Computed values

1. Rh(cyclo[C(CH2)CHCHCHCH]) adsorbed on Rh(100): r²SCAN+rVV10//rev-vdW-DF2 (remark: the same calculation in rev-vdW-DF2 missed its lab check; an adsorbate's ring lies on the surface, and has nearly left its metal) formation energy referenced to solid Rh and gas-phase CH4 and H2 5.14 eV
2. bare β-Ga2O3 (010) surface, surface Ga atom (bonded to 3 O, and to O of the adsorbate; level with the adsorbate-free surface's top heavy atom) beside the adsorbed product of the step H2O → OH* + H* (H2O dissociates at a bond to H), θ = 0.73 nm⁻²: r²SCAN+rVV10 (remark: the surface is metastable, as it has a lower form; the product may have lower forms) distance from Ga to its nearest bonded O neighbour 1.77 Å, d_max(Ga–O) 1.87 Å, r(Ga_surf–O_ads) 2.01 Å
3. the aqueous cleavage of the Zr-O bond of Zr(OH)2F-OZr(OH)3 (a cluster model of ZrO2) by HF with H3O⁺, 3 further explicit waters, etchant at 1 mol/L, its parts already together, a path on which the metal first binds the new group: PBE0-D3(BJ)/SMD//B3LYP-D4 (remark: this method missed its lab check; includes the metal's uptake of water; the metal may hold too few waters; forms with a further bridge, which can be much lower, were left out) ΔG(separated reactants → product complex) at 25 °C -128.6 kJ mol⁻¹
4. Nb4N3 (space group I4/mmm), boron trapped by the nitrogen vacancy, most stable of the nonequivalent N vacancy sites, B neighboring 6 Nb: r2SCAN energy quantum of the softest of the three localised boron vibrations with the host held fixed 81 meV, B LVM energy (middle of 3 modes, fixed host) 81 meV, highest vibrational mode energy ħω of B (host atoms fixed) 91 meV
5. GaN (space group P63mc), Co on Ga's site at the threading edge (a-type) dislocation, Burgers vector 1/3⟨11-20⟩, line along [0001], glide plane (1-100), core structure: 5/7 ring, one defect per 10.4 Å of line: r2SCAN (remark: an electronic state is unsure) dNN(Co) at the dislocation core, q = +1 1.83 Å, Löwdin charge on Co at the dislocation core in charge state +1 1.17 e, Hirshfeld μ(Co), core site, charge state +1 2.31 μ_B, separation between the most favourable binding site and the centre of the dislocation core in charge state +1 1.3 Å, percentage excess in Voronoi volume, in the pristine core, at its preferred site in charge state +1 12.8 %
6. hydroxylated anatase TiO2(001) surface with a terminal OH density of 4.7 nm⁻², reaction O-H* + O-Ti(OtBu)3* → (O)2Ti(OtBu)2* + tBuOH (later ligand exchange; following O-H* + Ti(OtBu)4 → O-Ti(OtBu)3* + tBuOH; the grafted Ti is bonded to one O and one OH of the surface), 1.28 nm² supercell: r²SCAN+rVV10 ZPE correction to the barrier -0.09 eV, change in zero-point energy on reaction to the separated products 0.01 eV
7. monoclinic ZrO2 (space group P21/c), Cl on O's site next to interstitial F, charge +1, spin 1/2, on the O site with 3 Zr at a mean 2.09 Å, about C1 symmetry: r²SCAN on HSE06 geometries (remark: this charge is never the stable one) net unpaired spin on all chlorine atoms combined 0.25 electrons, net unpaired spin on all fluorine atoms combined 0.01 electrons, net unpaired spin on all oxygen atoms combined 0.76 electrons, net unpaired spin on all zirconium atoms combined -0.02 electrons
8. alpha-cristobalite SiO2 (101) surface carrying 4.9 × 10¹⁴ single silanols/cm², band of the Si-O stretch of OH bonded to Si (mixed with the motion of the slab's own bonds; bend of OH bonded to Si; the higher in wavenumber of 2 such; 2 modes per cell) at the reacting site after the step O-H* + SiMe3(OEt) → O-SiMe2(OEt)* + CH4, 1.6 nm² surface cell: rev-vdW-DF2 (remark: not checked against measurements; the product may have lower forms) infrared band strength per cell for out-of-plane polarisation 6.0 km/mol
9. gas-phase ion-pair formation e⁻ + BMe2(Me-amd) → BMe2⁺ + Me-amd⁻ + e⁻, Me-amd: N,N'-dimethylacetamidinato: CCSD(T)//ωB97X-D3(BJ) (remark: not checked against measurements) Eth (thermochemical, 0 K) 9.48 eV
10. monoclinic hafnium(IV) oxide, interstitial Rh, charge +2, spin 1/2, about Ci symmetry, nucleus: Hf with 7 O at 2.04 to 2.25 Å and 1 Rh at 2.57 Å, 2.57 Å from the atom with the most spin, mean of 2 alike: PBEsol on HSE06 geometries (remark: hardly checked against measurements for such a metal; the isotropic part lacks core polarization) isotropic component of the ¹⁷⁷Hf hyperfine tensor -2.49 MHz, axial part (A∥ − A_iso)/2 of the ¹⁷⁷Hf hyperfine tensor 0.54 MHz
11. monocation [Co(C2H2N3)(C2H3N3)(H2O)4]⁺ in water solution, octahedral, quartet, ligand bound by 2 ring N, protonated at ring N; ligand, in any protonation state: 1,2,4-triazole: ωB97M-V/SMD//B3LYP-D4 with 12 explicit outer waters combined IAO charge of all outer-sphere H2O molecules 0.10 e
12. a-In-Ga-O (cation ratio In:Ga = 1:2), O atom (bonded to 2 In and 1 Ga; to 1 In and 2 Ga without the defect; 3.31 Å from the defect) at an O vacancy (charge +2; the missing O was bonded to 3 In and 1 Ga; nearest metals Ga at 2.3 Å, In at 2.3 Å, In at 2.4 Å, In at 2.7 Å and Ga at 2.9 Å): r2SCAN (remark: such values missed their lab check; a learned potential made the glass) ¹⁷O QCC (C_Q) 2.93 MHz, electric-field-gradient (EFG) asymmetry η 0.62
13. stibnite diantimony trisulfide (space group Pnma), interstitial Ru: r²SCAN+rVV10 with HSE06 band edges (remark: a lower state may be missing) ZPL (h⁺ capture at q = -2) 0.97 eV, dFC (hole capture, initial charge state -2) 0.29 eV, average vibrational quantum for hole capture by a center of charge -2 23 meV, lower bound on the Huang–Rhys factor S for hole capture in charge state -2 12.8, classical energy barrier for hole capture by multiphonon emission at charge -2 0.39 eV, free-to-bound emission linewidth at 300 K (hole capture in charge state -2) 0.30 eV
14. V_O + H near the interface of m-HfO2(001) on amorphous SiO2, distance to interface 1 = 0.2 Å, in m-HfO2: HISS (remark: one site in one model; the defect moves or rebonds away from this site; includes a wider rearrangement of the stack; its depth differs with its charge; not checked against measurements) binding energy with respect to atomic H (positive = exothermic binding), q = +1 → +1 4.51 eV, binding energy with respect to atomic H (positive = exothermic binding), q = 0 → 0 1.92 eV
15. SiC (space group P63mc), interstitial H at the stacking fault (4,1) on (0001), 4H polytype, Zhdanov numbers counted towards the Si face, charge +1: r²SCAN (VASP) (remark: not checked against measurements; uncertain by about 0.005 eV from the potential step across the fault) guest–fault segregation energy from the favourable side of the polar fault, lowest site near its centre, negative if bound 0.003 eV
16. HF-exposed β-Si3N4(10-10) with 4.5 NH2/nm² and 4.5 NH/nm², after 1.5 HF/nm² had adsorbed, 1.32 nm² supercell: r²SCAN+rVV10 (remark: from a provisional projection) mean ICOHP of the intact Si–N back bonds before modification, for surface Si bonded to 1 F of the added atoms -8.15 eV, avg. ICOHP (Si–N back bonds, intact), after modification, surface Si bound to 1 added F -8.60 eV
17. amorphous In-Ga-Zn oxide (In:Ga:Zn = 3:2:1), In atom (with a share of the trapped electrons; neighbours O at 2.09, 2.13 and 2.20 Å; nearest metal In at 2.93 Å; 4.35 Å from the defect) at an O vacancy holding one H (charge -1; as H on metal; the missing O was bonded to 2 In and 1 Ga; nearest metals Ga at 1.9 Å, In at 2.3 Å, In at 2.3 Å, In at 3.3 Å and In at 3.5 Å): HSE06 ΔSCF on r²SCAN geometries (remark: not checked against measurements; a learned potential made the glass; it may ionize in a larger cell; metals trap two of the electrons, and in HSE06 such forms are almost never as stable as charge +1; without the cell's charged background, about 0.2 eV higher per unit of positive charge) In 3d core-level binding energy shift relative to the In average in the defect-free film -0.86 eV
18. bimolecular gas-phase exchange TiI4 + Ga(CH3)3 → Ti(CH3)I3 + Ga(CH3)2I: ωB97X-D3(BJ) length of the reacting Ti–I bond in the first reactant 2.49 Å, Mayer bond order of the reacting Ti-I bond in the first reactant 1.33, net charge on the Ti atom in reactant 1 by Hirshfeld partitioning 0.17 e, length of the reacting Ga–C bond in the second reactant 1.97 Å, Mayer's bond order for the reacting gallium-carbon bond in the second-listed reactant 1.03, Hirshfeld partial charge on the Ga atom of the second reactant 0.52 e
19. Hf0.5Zr0.5O2 in the antipolar Pbca structure, dual-substituted on the cation sublattice with 12.5% Sc and 6.25% Mo, fully relaxed, single Hf13Zr13Sc4Mo2O64 SQS: r2SCAN (remark: not checked against measurements) shortest lattice parameter of the pseudocubic cell 5.013 Å, intermediate pseudocubic lattice constant 5.067 Å, largest pseudocubic lattice parameter 5.235 Å
20. molybdenum hemicarbide (space group Pbcn), Sc diffusing by the vacancy mechanism, substituting for Mo, with an Mo vacancy partner, cell setting a < c < b: PBEsol on r²SCAN geometries (remark: not checked against measurements) vacancy–solute binding energy, positive for attraction 0.17 eV
21. Al7BN8 (space group Cm), Au substitutional on B, alloy with ordered site occupancies: r²SCAN with HSE06 band edges (remark: such peaks were too low in GaN) emission maximum assuming radiative electron capture by a center of charge -1 1.87 eV
22. clean Cu(111) surface, O atom (bonded to C; one of 2 alike) of intact adsorbed RuCpEt(CO)2, θ = 1.14 nm⁻²: r²SCAN+rVV10 d_O-C 1.18 Å, perpendicular height above the outermost heavy atom of the adsorbate-free substrate 2.6 Å
23. elementary step Al(CH3)3Cl* → Al(CH3)3* + Cl* on the Al/Cu-terminated θ-CuAl2(101) surface: rev-vdW-DF2 (remark: this method puts whole depositions too far uphill) reaction energy with each species adsorbed separately -0.31 eV
24. heterostructure of monolayer HfS2 on polar monolayer CuGaP2Se6, cells: √3×√3 on 1×1, rotation: 30°, strained to fit: polar layer, its dipole: toward HfS2, its contact side: with Cu: r²SCAN+rVV10 (remark: not checked against measurements) theoretical band gap 0.54 eV
25. MgO (space group Fm-3m), Ga on Mg's site next to Ti on Mg's site, charge -1, spin 1, about C2v symmetry, nucleus: Mg with 6 O at 2.10 to 2.15 Å, 2.87 Å from the atom with the most spin, mean of 4 alike: PBEsol on HSE06 geometries CQ(²⁵Mg) 2.69 MHz, net spin within the atom's Voronoi cell 0.020 electrons
26. amorphous InGaZnO4 with an amorphous Al2O3 overlayer, O atom (bonded to 3 Al at 1.75 to 2.01 Å; 3.2 Å from the defect's centre; 3.0 Å into the amorphous Al2O3 from the interface) at an O vacancy with added S (charge +2; 5.6 Å into the amorphous Al2O3 from the interface) in a stack: HSE06 ΔSCF (remark: atoms' shifts narrowly missed their lab check; one small model of the interface; includes a wider rearrangement of the stack) ΔEB(O 1s) referenced to the average line position inside the a-Al2O3 layer without the defect 0.32 eV
27. loss of one Cl atom from adsorbed MoOCl4 to the Mo(110) surface, leaving MoOCl3* and Cl*, at a chlorine precoverage of 8.0 atoms per nm², supercell area of 1.12 nm²: rev-vdW-DF2 (remark: this method missed its lab check on clean surfaces' barriers; the layer rearranges into a higher form than its reference, and a lower one may exist; only an estimate, as no saddle converged) reverse activation barrier from the separately adsorbed products 0.65 eV
28. formation of MoH(CH2CHCHCH2)2(CH3) from Mo(CH2CHCHCH2)2 and CH4 by gas-phase oxidative addition: ωB97M-V//ωB97X-D3(BJ) (remark: this method missed its lab check on activation energies; one step's saddle wasn't found in DFT) ΔHTS (298 K, singlet, step 2 of 2, vs. separated reactants) 12.7 kJ mol⁻¹
29. Th grain-boundary diffusion in fcc Ir along the Σ5 (310)[001] symmetric tilt boundary: PBEsol (remark: the same calculation in r2SCAN missed its lab check) Th_Ir–V_Ir pair migration barrier along [001] 3.47 eV, Th_Ir–V_Ir pair migration barrier along [1-30] 3.36 eV, thorium interstitial or interstitialcy migration barrier in the [001] direction 3.48 eV, thorium interstitial or interstitialcy migration barrier in the [1-30] direction 3.72 eV
30. clean wurtzite ZnO(10-10), C atom (in CH3; bonded to 3 H, and to Zn of the surface) of the adsorbed product of the step AlMe2(OiPr) → AlMe(OiPr)* + Me*, θ = 0.75 nm⁻²: HSE06 ΔSCF on r²SCAN+rVV10 geometries (remark: its lab check passed, but had no case like this; the product may have lower forms) BE(C 1s) relative to E_vac of the surface prior to adsorption (single-line experimental calibration) 287.80 eV
31. a-Ga-Zn-O (cation ratio Ga:Zn = 5:1), O atom (bonded to 2 Ga and 1 Zn; 3.84 Å from the defect) (the higher in coupling of 2 such) at interstitial H (charge +1; as a hydroxyl; nearest metals Ga at 2.4 Å, Ga at 2.5 Å, Ga at 2.9 Å, Ga at 3.0 Å and Ga at 3.0 Å): r2SCAN (remark: such values missed their lab check; a learned potential made the glass) ¹⁷O QCC (C_Q) 5.65 MHz, electric-field-gradient (EFG) asymmetry η 0.40
32. CH2CCH2 on δ-Ni2Si(100) in the b < a < c setting, Ni-terminated, precovered with Cl (1.9 nm⁻²), supercell area of 1.05 nm²: optB88-vdW//rev-vdW-DF2 (remark: the same calculation in rev-vdW-DF2 missed its lab check on clean surfaces; the layer rearranges into a higher form than its reference, and a lower one may exist) E_ads (negative if bound) -1.39 eV, E_ads − E_ads(clean surface), positive if weaker 0.24 eV